Calculated properties

Calculations on an isolated 1.86 nm thick (111) slab of Cu (copper) in No. 225 (9-atomic-layer slab, ordered H adsorption on the top side at a coverage of 9 × 10¹⁴ atoms/cm²) with PBEsol on rescaled r2SCAN geometries (remark: not checked against measurements) yield an adsorption energy per H atom (against ½ H2, negative if bound, without zero-point energy) of -0.37 eV.

With HSE06 on r2SCAN+rVV10 geometries, we obtain for Si-doped t-HfO2 (P42/nmc) at 6.25% of cation sites, with dopants filling successive neighbouring cation planes perpendicular to the polar-phase b axis (Hf30Si2O64 supercell, cell shape and volume relaxed to zero stress) (remark: the same calculation in r2SCAN+rVV10 missed its lab check) an energy relative to the polar Pca21 phase of -32.5 meV per formula unit.

With r2SCAN + Landauer transport, we obtain for the hcp Ru(0001) / 1 atomic plane of hcp Ti(0001) / hcp Ru(0001) junction (stack listed bottom to top, 16:13:16 surface unit cells, maximum strain 1.5%, twist between close-packed rows of successive crystals 14° then 14°) (remark: this method missed its lab check on sharp joins of pure metals; an idealized interface) a specific resistance of 0.872 fΩ m², a mean electron reflection probability of 59.5 % and a Landauer conductance per area of 0.6818 ×10¹⁵ S/m².

Calculations on a Zn atom (bonded to 5 O; to 4 O without the defect; 3.78 Å from the defect) at interstitial H (charge -1; as a hydroxyl; nearest metals Zn at 2.3 Å, Ga at 2.4 Å, Zn at 2.6 Å, Ga at 2.7 Å and Zn at 2.7 Å) in InGaZnO4 (amorphous) with r2SCAN (remark: not checked against measurements; a learned potential made the glass; the structure isn't a minimum in HSE06; it may ionize in a larger cell; metals trap two of the electrons, and in HSE06 such forms are almost never as stable as charge +1; includes a lasting rearrangement of the glass; without the cell's charged background, about 0.2 eV higher per unit of positive charge; with the core hole its sign may differ) yield an initial-state Zn 1s binding-energy shift (relative to its element's mean in the defect-free film) of 0.13 eV and an initial-state Zn 1s binding-energy shift (relative to the same atom without the defect) of 0.17 eV.

With ωB97M-V/SMD//B3LYP-D4, we obtain for hydrolytic Hf–N bond cleavage with H3O⁺ in acidic aqueous solution (oxidised hafnium nitride surface modelled as a Hf(OH)3-NHHf(OH)3 cluster) (extra explicit H2O: 3, etchant: 1 mol/L, reaction type: hydrolysis) (remark: this method missed its lab check; the change with temperature is unreliable; rough, as its top isn't a saddle; the metal has fewer neighbors than in many solids, so may react far more easily than its film; the metal may hold too few waters; ωB97M-V's barriers on metals are below measured ones; forms with a further bridge, which can be much lower, were left out) a Gibbs energy barrier at 80 °C (largest rise from the reactants or any minimum reached first) of 60.5 kJ/mol, a log10 of the Eyring rate per bond in s⁻¹ (80 °C, 1 mol/L of etchant) of 3.9, a Gibbs energy barrier at 160 °C (largest rise from the reactants or any minimum reached first) of 60.2 kJ/mol and a log10 of the Eyring rate per bond in s⁻¹ (160 °C, 1 mol/L of etchant) of 5.7.

Calculations on wz-AlN with a cation-site Sc concentration of 50% (film orientation (0001), +2% biaxial strain, Al24Sc24N48 simulation cell, one quasi-random structure) with r2SCAN (remark: not checked against measurements) yield a longitudinal sound speed along c at open circuit of 7.86 km/s.

With r2SCAN, we obtain for a V_O filled by one H in amorphous In-Ga-O, In:Ga = 1:2 (q = 0, H–Ga = 1.56 and 2.06 Å, nearest O at 2.38 Å from H) (remark: a learned potential made the glass) a Bader charge of H of -0.43 e.

Calculations on the gas-phase dissociative ionization e⁻ + SiH2Me2 → SiH2Me + CH3⁺ + 2 e⁻ with PBE0-D3(BJ)//ωB97X-D3(BJ) (remark: not checked against measurements) yield a thermochemical threshold energy at 0 K of 13.69 eV.

With rev-vdW-DF2//r2SCAN+rVV10, we obtain for NH3 adsorbed on chlorinated monoclinic HfO2(-111), with 2.3 terminal Cl and 6.9 bridging Cl per nm² (coverage 0.76 per nm², intact) (remark: not checked against measurements) an adsorption energy (negative if bound) of -0.58 eV.

Calculations on an isolated 0.92 nm thick (100) slab of ZrN (zirconium nitride) in No. 225 (4 monolayers) with RPBE on rescaled r2SCAN geometries yield a density of states at the Fermi level of 0.435 states/(eV atom).

With ωB97M-V//ωB97X-D3(BJ), we obtain for gaseous PbI3 (name: lead triiodide) (remark: not checked against measurements; probably a little low, as the bonds to iodine come out too short) a vertical electron affinity of 3.71 eV and an anion vertical detachment energy of 4.36 eV.

With HISS, we obtain for HfO2/Si(001) interface with a nearby oxygen vacancy (interface no. 2, lower (001) face of Si/amorphous HfO2, 6.6 Å from the interface into the HfO2, site coordinated by 3 Hf) (remark: one site in one model; one charge is only metastable; a lower structure may be missing; the same calculation in HSE06 missed its lab check) a transition level above valence band of Si (+2/+1) of 1.56 eV and a transition level above valence band of Si (+2/0) of 1.44 eV.

Calculations on a complex of a Ge-site vacancy and H at an interstitial site in alpha-quartz germanium dioxide in No. 152 (energetically preferred configuration in each charge state) with HSE06 (remark: the supercell may bias an open shell's anisotropy; not checked against measurements) yield a slope of the formation energy with tensile biaxial strain in the (001) plane (charge 0) of 85 meV/%, a slope of the formation energy with tensile strain under uniaxial stress along [100] (charge 0, minimum over orientations) of -14 meV/% and a slope of the formation energy with tensile strain under uniaxial stress along [100] (charge 0, maximum over orientations) of 122 meV/%.

With rev-vdW-DF2, we obtain for the reaction AlH(CH3)2Br* + ScBr2* → Al(CH3)2Br* + ScHBr2* on Al/Sc-terminated Al3Sc(111) (remark: the saddle is only one stage's, and another may be higher; the barrier may be too low, as DFT didn't follow the whole path; DFT didn't follow the whole path) a Al-H distance in the transition state (breaking bond) of 2.02 Å, a H-Sc distance in the transition state (forming bond) of 2.07 Å, a magnitude of the transition state's imaginary frequency (rigid slab) of 294 cm-1, a net Bader charge on the adsorbate in the transition state of -0.78 e and a zero-point correction to the forward barrier of -0.06 eV.

With PBEsol ΔSCF on r2SCAN+rVV10 geometries, we obtain for a surface Al atom (bonded to 6 Ni and 4 Al, and to Cl of the adsorbate; level with the adsorbate-free surface's top heavy atom; one of 2 alike) beside reacted SiMe2Cl2 (split into C2H6ClSi (on Al and Ni) and Cl (on Al and Ni)) on bare, unpassivated (110) NiAl (surface concentration Γ = 1.08 nm⁻²) (remark: its lab check passed, but had no case like this; its calibration, in a metal, may not carry over; other products may be lower) a core-level Al 2p3/2 binding energy (from the Fermi level, calibrated to one measured line) of 72.92 eV.

With scalar-relativistic r2SCAN, we obtain for the isolated neutral H–W diatomic system (lowest state found, E_int/V_nn, with V_nn the nuclear repulsion energy) (remark: not checked against measurements; lacks spin-orbit coupling, which matters here) a screening function (1 Å apart) of 0.00732, a screening function (1.1 Å apart) of 0.00370, a screening function (1.2 Å apart) of 0.000978, a screening function (1.3 Å apart) of -0.00105 and a screening function (1.4 Å apart) of -0.00252.

With r2SCAN+rVV10 on rescaled r2SCAN geometries, we obtain for P at an interstitial site in RuAl (ruthenium aluminide) in No. 221 (P incorporated from PH3 with loss of H2, at its preferred site coordinated to 2 Al and 4 Ru) (remark: not checked against measurements) a solution energy (without zero-point energy) of 2.70 eV and a solution energy (with zero-point energy from r2SCAN) of 2.56 eV.

Calculations on a Ga atom (bonded to 5 O; 3.77 Å from the defect) at interstitial H (charge -1; as H on metal; nearest metals In at 1.9 Å, In at 2.0 Å, In at 2.2 Å, Zn at 2.9 Å and Ga at 3.2 Å) in non-crystalline In–Ga–Zn oxide with [In]:[Ga]:[Zn] = 2:2:1 with r2SCAN (remark: not checked against measurements; a learned potential made the glass; usually not the lowest form at this charge; without the cell's charged background, about 0.2 eV higher per unit of positive charge; with the core hole its sign may differ) yield an initial-state Ga 1s binding-energy shift (relative to its element's mean in the defect-free film) of -0.47 eV and an initial-state Ga 1s binding-energy shift (relative to the same atom without the defect) of -0.08 eV.

Calculations on one NH3 molecule in methylated silica glass (SiCOH) with three Si atoms per methyl group (simulation cell Si30C10O55H30) (static geometry at the minimum-energy site of one simulation cell, centre 2.63 Å from the closest atom of the guest-free glass, closest contact H···O = 2.51 Å) with r2SCAN+rVV10 (remark: the glass is a bond-switching model) yield a Bader charge of the molecule of 0.01 e, a longest bond length in the molecule of 1.021 Å, a largest displacement of an atom of the glass of 0.24 Å and a strain energy of the glass of 0.02 eV.

With harmonic transition-state theory on rev-vdW-DF2, we obtain for the reaction HCO* → CH* + O* on Rh(111) (remark: this method missed its lab check on barriers) a log10 of the forward rate constant in s⁻¹ (200 °C) of -0.4, a log10 of the forward rate constant in s⁻¹ (300 °C) of 1.9, a log10 of the forward rate constant in s⁻¹ (400 °C) of 3.5 and a log10 of the backward rate constant in s⁻¹ (300 °C, per site at unit coverages) of -1.5.

With scalar-relativistic LDA, we obtain for an isolated pair of neutral Sc and Pt atoms (lowest electronic state found, head-on collision, by centre-of-mass energy) (remark: not checked against measurements) a distance of closest approach (at 300 eV) of 0.850 Å, a distance of closest approach (at 1000 eV) of 0.631 Å and a distance of closest approach (at 3000 eV) of 0.4491 Å.

Calculations on a vacancy of N in wurtzite AlN in P63mc (charge 0, spin 1/2, about Cs symmetry, nucleus: Al with 3 N at 1.88 to 1.90 Å, with the most spin) with DD-PBE0 on HSE06 geometries (remark: the isotropic part lacks core polarization) yield an isotropic ²⁷Al hyperfine coupling a of 196 MHz and an axial ²⁷Al hyperfine coupling b (A∥ = a + 2b) of 15.2 MHz.

Calculations on an O2 molecule at an interstitial site in amorphous InGaZnO with an In:Ga:Zn ratio of 2:1:3 (at a site beside a void where it rests at charge 0 as a triplet O2 molecule, with O bonded to Zn at 2.29 Å, and O bonded to In at 2.55 Å, Fermi level at the conduction band minimum, against O2 gas) with DD-PBE0 (remark: a learned potential made the glass; not checked against measurements, and a related check on crystals missed; without dispersion; one site in one model) yield a formation energy (charge 0) of 2.56 eV and a formation energy (charge -1) of 1.10 eV.

Calculations on Cl at an interstitial site in zinc-blende boron phosphide in No. 216 with HSE06 (remark: a lower state may be missing; this method missed its lab check) yield a transition level above valence band (+1/0) of 1.39 eV and a transition level below conduction band (+1/0) of 0.58 eV.

Calculations on an ordered monolayer of the carboxylic acid C7H6O2 (R-COOH → RCOO* + H*, R = phenyl, H* on a surface anion) on pristine (111) face of Cu2O (areal density 4.84 nm⁻², 3-molecule supercell) with r2SCAN+rVV10 on rev-vdW-DF2 geometries (remark: this kind of calculation missed its lab check; such changes were mostly too negative; a non-stoichiometric surface may be more stable; not every molecule is bonded to the surface; protons moved, so the layer isn't quite the equation's product; includes a rearrangement of the surface) yield a change in work function on coating (the step in the vacuum level, with no band bending) of -1.76 eV.

With harmonic transition-state theory on r2SCAN+rVV10//rev-vdW-DF2, we obtain for the reaction Ni(dmap)2* + H* → Ni(dmap)* + Hdmap* on Ni(111) (Hdmap: 1-dimethylamino-2-propanol, dmap: 1-dimethylamino-2-propoxide) (remark: the same calculation in rev-vdW-DF2 missed its lab check on barriers; the saddle is only one stage's, and another may be higher; DFT didn't follow the whole path) a log10 of the forward rate constant in s⁻¹ (200 °C, per site at unit coverages) of 2.0, a log10 of the forward rate constant in s⁻¹ (300 °C, per site at unit coverages) of 4.1, a log10 of the forward rate constant in s⁻¹ (400 °C, per site at unit coverages) of 5.5 and a log10 of the backward rate constant in s⁻¹ (300 °C, per site at unit coverages) of 9.4.

With PBEsol ΔSCF on HSE06 geometries, we obtain for a Si atom (bonded to 1 O at 1.67 Å, 1 H at 1.73 Å, 1 N at 1.75 Å and 2 Si at 2.36 to 2.41 Å; bonded to the added H; 0.8 Å into the Si from the interface) at interstitial H (charge -1; 1.9 Å into the Si from the interface) in a stack of Si4O5N2/Si(001) stack (remark: atoms' shifts narrowly missed their lab check; one small model of the interface; the frozen core made Si's shifts 12% too large in test molecules) a core-level Si 2p binding-energy shift (relative to the same atom without the defect) of -0.85 eV, an initial-state part of the Si 2p shift (relative to the same atom without the defect) of -0.74 eV and a final-state (screening) part of the Si 2p shift (relative to the same atom without the defect) of -0.11 eV.

Calculations on the isolated neutral Mn–Xe diatomic system (lowest state found, impact parameter b = 0, vs. E_cm) with scalar-relativistic CCSD(T) (remark: not checked against measurements) yield a distance of closest approach (at 1 eV) of 2.622 Å, a distance of closest approach (at 3 eV) of 2.175 Å, a distance of closest approach (at 10 eV) of 1.774 Å, a distance of closest approach (at 30 eV) of 1.451 Å, a distance of closest approach (at 100 eV) of 1.133 Å and a distance of closest approach (at 300 eV) of 0.875 Å.

Calculations on the isolated neutral P–Sb diatomic system (lowest state found, impact parameter b = 0, vs. E_cm) with scalar-relativistic CCSD(T) (remark: not checked against measurements; less sure, as one determinant describes the pair poorly; the basis may hold a barely bound electron too tightly) yield a distance of closest approach (at 3000 eV) of 0.3812 Å.

With ωB97M-V//ωB97X-D3(BJ), we obtain for the gas-phase dissociation SnEt3⁻ → SnEt2⁻ + C2H5 (remark: not checked against measurements) a dissociation energy at 0 K of 2.34 eV.

With rev-vdW-DF2, we obtain for pseudomorphic Os on Zr(0001) (remark: the same calculation in r2SCAN+rVV10 missed its lab check on wetting; a layer relaxed to another structure in this method) an energy per atom to add monolayer 3 from the unstrained bulk metal of 0.93 eV.

With ωB97M-V/C-PCM//B3LYP-D4, we obtain for the aqueous cleavage of the Si-H bond of Si(SiH3)(CH3)(OH)-H (a cluster model of silicon with carbon) by HF2⁻ (associative pathway, 3 additional explicit waters, etchant concentration 1 mol/L) (remark: this method missed its lab check; the change with temperature is unreliable) a log10 of the Eyring rate per bond in s⁻¹ (80 °C, 1 mol/L of etchant) of 1.8.